## PbSb2O4 (C2/m)
r2SCAN+rVV10 results
largest principal effective mass of holes: 3.51 m0
energy separation between the highest and second-highest valence bands at the VBM k-point: 0.22 eV
minimum CB to CB+1 separation ΔE_min around the CBM: 0.24 eV
minimum energy spacing between the highest and second-highest valence bands near the band edge: 0.02 eV

## HfLi8O6 (R-3)
r2SCAN meta-GGA results
electron effective mass m*: 2.12 m0

## Ba2PtGa (Amm2)
anisotropic Eliashberg theory in PBEsol results
critical temperature within the anisotropic Migdal–Eliashberg formalism: 3.1 K

## Cs2TeSeS (P2_1)
at 0 K, r2SCAN+rVV10 results
largest clamped electro-optic coefficient: 35.78 pm/V
maximum clamped electro-optic figure of merit n³r: 495.8 pm/V
constant-strain n³r normalised by the permittivity along the field for the most favourable direction: 55.55 pm/V

## Ba3CrN3 (P63/m), wavelength: 633, thickness: 10
r2SCAN+rVV10, for the best-conducting or the mean polarisation results
photon energy for an interband contribution of 1 to the imaginary permittivity (light polarized along the best-conducting direction or polarization-averaged): 0.63 eV

## CuAc2RbTeSe3 (Cmcm)
r2SCAN meta-GGA results
mass density: 6.02 g cm⁻³
decomposition energy ΔE_d (compound minus competing phases): 33 meV per atom
cohesive energy (E_coh): 4.44 eV/atom

## AgLiSO4 (I-4)
an independent-particle absorption spectrum (r2SCAN+rVV10, shifted to HSE06's gap) results
independent-particle electronic dielectric constant: 2.79
V_d: 66.1
polarization-dependent absorption edge shift: 0.35 eV
theoretical absorption onset offset E_onset − E_g: 1.08 eV

## La3PSe3 (Pm-3m)
DD-r2SCANH with spin-orbit coupling results
DD-r2SCANH minimum direct gap minus fundamental gap: 0.29 eV

## OsOCl2 (Immm)
r2SCAN meta-GGA results
theoretical smallest valence-to-conduction band separation at the same k-point: 0.67 eV

## Sc2O2S (P-3m1), temperature: 300, carriers: holes, doping: 19
AMSET in r2SCAN with spin-orbit coupling results
S (AMSET, p = 10¹⁹ cm⁻³, T = 300 K): 332 μV/K

## Sn2AsSe (R-3m)
isotropic Eliashberg theory in PBEsol results
T_c (isotropic Migdal–Eliashberg): 10.1 K

## BeF2 (P1)
r2SCAN+rVV10 results
theoretical smallest valence-to-conduction band separation at the same k-point: 9.12 eV

## HgK2O2 (I4/mmm)
r2SCAN meta-GGA results
mass density: 4.87 g cm⁻³

## PtPd2Li3 (R-3c)
phonons alone in r2SCAN, at 300 K results
electronic mean free path ℓ at T = 300 K calculated with r²SCAN: 26.3 nm

## ZnK2PF (P6_3/mmc)
r2SCAN+rVV10 results
E_form: -1.52 eV/atom

## CsGaI4 (I-42m)
DD-r2SCANH with spin-orbit coupling results
DD-r2SCANH minimum direct gap minus fundamental gap: 0.00 eV